Calculations on the (10-11) surface plane of rhombohedral KRuO3 (potassium ruthenium oxide) (R-3m, #166) (4.5 Å thick film) with DFT-PBEsol yield a density of states within about 0.2 eV of the Fermi level of 0.780 states/eV per atom.

Calculations on cubic NpTe (neptunium telluride) (Fm-3m, #225) with DFT-PBEsol yield a density of states within about 0.2 eV of the Fermi level of 4.188 states/eV per atom, a mean Fermi velocity of 0.852 10⁵ m/s, a spin polarisation near the Fermi level of 89.87 % and a largest spin moment on one atom of 3.890 μB.